First-principles data

With r2SCAN+U+rVV10 shifted to the HSE06 gap, we obtain for LiFe2Cl6 in #5 a static index of refraction (electronic only) of 1.87, an ion-clamped dielectric constant of 3.50, a n(589 nm) of 1.99, a long-wavelength refractive-index anisotropy of 0.048, a birefringence at 589 nm of 0.092 and a direct absorption edge (α = 1 μm⁻¹) of 1.96 eV.

With r2SCAN shifted to the HSE06 gap, we obtain for Ba2NpHfO6 in #12 a static index of refraction (electronic only) of 1.99, an ion-clamped dielectric constant of 3.96, a n(589 nm) of 2.02, a long-wavelength refractive-index anisotropy of 0.014, a birefringence at 589 nm of 0.015 and an Abbe number Vd of 39.

With r2SCAN shifted to the HSE06 gap, we obtain for CaSnO3 in Pnma a static index of refraction (electronic only) of 1.92, an ion-clamped dielectric constant of 3.68, a n(589 nm) of 1.95, a long-wavelength refractive-index anisotropy of 0.012, a birefringence at 589 nm of 0.012 and an Abbe number Vd of 36.

With r2SCAN shifted to the HSE06 gap, we obtain for Ag3AuO2 in #166 a static index of refraction (electronic only) of 2.51, an ion-clamped dielectric constant of 6.31, a n(589 nm) of 2.68, a long-wavelength refractive-index anisotropy of 0.093, a birefringence at 589 nm of 0.024 and a direct absorption edge (α = 1 μm⁻¹) of 1.62 eV.

With r2SCAN+rVV10 shifted to the HSE06 gap, we obtain for TlCuThTe3 in #63 a static index of refraction (electronic only) of 3.12, an ion-clamped dielectric constant of 9.73, a n(589 nm) of 3.75, a long-wavelength refractive-index anisotropy of 0.183, a birefringence at 589 nm of 0.303 and a direct absorption edge (α = 1 μm⁻¹) of 1.89 eV.

Calculations on C16H13N3O4S2 in #2 with r2SCAN+rVV10 shifted to the HSE06 gap yield a static index of refraction (electronic only) of 1.82, an ion-clamped dielectric constant of 3.31, a n(589 nm) of 1.88, a long-wavelength refractive-index anisotropy of 0.296, a birefringence at 589 nm of 0.351 and an Abbe number Vd of 17.

With r2SCAN+rVV10 shifted to the HSE06 gap, we obtain for CuNBr in P21/c a static index of refraction (electronic only) of 1.91, an ion-clamped dielectric constant of 3.66, a n(589 nm) of 1.97, a long-wavelength refractive-index anisotropy of 0.032, a birefringence at 589 nm of 0.037 and an Abbe number Vd of 22.

With r2SCAN+U+rVV10 shifted to the HSE06 gap, we obtain for CrF5 in #15 a static index of refraction (electronic only) of 1.90, an ion-clamped dielectric constant of 3.62, a n(589 nm) of 2.01, a long-wavelength refractive-index anisotropy of 0.274, a birefringence at 589 nm of 0.326 and a direct absorption edge (α = 1 μm⁻¹) of 2.50 eV.

With r2SCAN+rVV10 shifted to the HSE06 gap, we obtain for RbScGeS4 in #11 a static index of refraction (electronic only) of 2.25, an ion-clamped dielectric constant of 5.08, a n(589 nm) of 2.37, a long-wavelength refractive-index anisotropy of 0.137, a birefringence at 589 nm of 0.176 and a direct absorption edge (α = 1 μm⁻¹) of 3.10 eV.

Calculations on CoBO3 in #2 with r2SCAN+U shifted to the HSE06 gap yield a static index of refraction (electronic only) of 1.92, an ion-clamped dielectric constant of 3.68, a n(589 nm) of 2.02, a long-wavelength refractive-index anisotropy of 0.398, a birefringence at 589 nm of 0.497 and an Abbe number Vd of 10.

With r2SCAN shifted to the HSE06 gap, we obtain for RbVO2(HPO4) in #61 a static index of refraction (electronic only) of 1.78, an ion-clamped dielectric constant of 3.17, a n(589 nm) of 1.83, a long-wavelength refractive-index anisotropy of 0.167, a birefringence at 589 nm of 0.202 and an Abbe number Vd of 21.

With r2SCAN+rVV10 shifted to the HSE06 gap, we obtain for C16H14MnN3O4 in #2 a static index of refraction (electronic only) of 1.85, an ion-clamped dielectric constant of 3.41, a n(589 nm) of 1.91, a long-wavelength refractive-index anisotropy of 0.271, a birefringence at 589 nm of 0.327 and an Abbe number Vd of 16.

Calculations on KSr2NpBr8 in P2/m with r2SCAN+rVV10 shifted to the HSE06 gap yield a static index of refraction (electronic only) of 1.69, an ion-clamped dielectric constant of 2.86, a n(589 nm) of 1.72, a long-wavelength refractive-index anisotropy of 0.026, a birefringence at 589 nm of 0.030 and an Abbe number Vd of 39.

With r2SCAN shifted to the HSE06 gap, we obtain for Ca2GaGeN in P21/m a static index of refraction (electronic only) of 3.28, an ion-clamped dielectric constant of 10.8, a n(589 nm) of 3.50, a long-wavelength refractive-index anisotropy of 0.655, a birefringence at 589 nm of 1.001 and a direct absorption edge (α = 1 μm⁻¹) of 1.64 eV.

With r2SCAN shifted to the HSE06 gap, we obtain for NaAgCdS2 in #156 a static index of refraction (electronic only) of 2.39, an ion-clamped dielectric constant of 5.72, a n(589 nm) of 2.47, a long-wavelength refractive-index anisotropy of 0.129, a birefringence at 589 nm of 0.031 and a direct absorption edge (α = 1 μm⁻¹) of 0.96 eV.

Calculations on AlSeCl7 in #1 with r2SCAN+rVV10 shifted to the HSE06 gap yield a static index of refraction (electronic only) of 1.90, an ion-clamped dielectric constant of 3.62, a n(589 nm) of 1.97, a long-wavelength refractive-index anisotropy of 0.051, a birefringence at 589 nm of 0.057 and an Abbe number Vd of 18.

Calculations on Li2AgBi3Se6 in C2/m with r2SCAN shifted to the HSE06 gap + spin-orbit coupling yield a static index of refraction (electronic only) of 4.01, an ion-clamped dielectric constant of 16.1, a n(589 nm) of 4.90, a long-wavelength refractive-index anisotropy of 0.253, a birefringence at 589 nm of 0.430 and a direct absorption edge (α = 1 μm⁻¹) of 0.98 eV.

With r2SCAN+U+rVV10 shifted to the HSE06 gap, we obtain for CoBr2 in P-3m1 a static index of refraction (electronic only) of 2.03, an ion-clamped dielectric constant of 4.13, a n(589 nm) of 2.09, a long-wavelength refractive-index anisotropy of 0.063, a birefringence at 589 nm of 0.070 and an Abbe number Vd of 23.

Calculations on CaBr4 in P-1 with r2SCAN+rVV10 shifted to the HSE06 gap yield a static index of refraction (electronic only) of 2.21, an ion-clamped dielectric constant of 4.89, a n(589 nm) of 2.43, a long-wavelength refractive-index anisotropy of 1.132, a birefringence at 589 nm of 1.549 and a direct absorption edge (α = 1 μm⁻¹) of 3.12 eV.

Calculations on AgHfVO5 in #15 with r2SCAN shifted to the HSE06 gap yield a static index of refraction (electronic only) of 2.08, an ion-clamped dielectric constant of 4.33, a n(589 nm) of 2.15, a long-wavelength refractive-index anisotropy of 0.077, a birefringence at 589 nm of 0.094 and an Abbe number Vd of 19.

With r2SCAN+rVV10 shifted to the HSE06 gap, we obtain for InCl5 in P2/m a static index of refraction (electronic only) of 1.81, an ion-clamped dielectric constant of 3.27, a n(589 nm) of 1.85, a long-wavelength refractive-index anisotropy of 0.159, a birefringence at 589 nm of 0.171 and an Abbe number Vd of 25.

With r2SCAN+rVV10 shifted to the HSE06 gap, we obtain for C16H14Br2CuN2O4 in C2/c a static index of refraction (electronic only) of 1.87, an ion-clamped dielectric constant of 3.49, a n(589 nm) of 1.94, a long-wavelength refractive-index anisotropy of 0.432, a birefringence at 589 nm of 0.481 and a direct absorption edge (α = 1 μm⁻¹) of 2.76 eV.

With r2SCAN shifted to the HSE06 gap, we obtain for pyrochlore Y2Ru2O7 a static index of refraction (electronic only) of 2.56, an ion-clamped dielectric constant of 6.57, a n(589 nm) of 2.88, a direct absorption edge (α = 1 μm⁻¹) of 1.86 eV, a theoretical absorption onset relative to the band gap of 0.28 eV and a direct absorption edge (α = 10 μm⁻¹) of 2.04 eV.

Calculations on KTaN2 in #122 with r2SCAN shifted to the HSE06 gap yield a static index of refraction (electronic only) of 2.23, an ion-clamped dielectric constant of 4.98, a n(589 nm) of 2.35, a long-wavelength refractive-index anisotropy of 0.020, a birefringence at 589 nm of 0.029 and an Abbe number Vd of 14.